Simulation summary

C4H6BF4LiO2 (space group P212121) | r2SCAN+rVV10 | B0: 11 GPa
hexagonal YPt2In3 (space group No. 191) | r2SCAN | B0: 112 GPa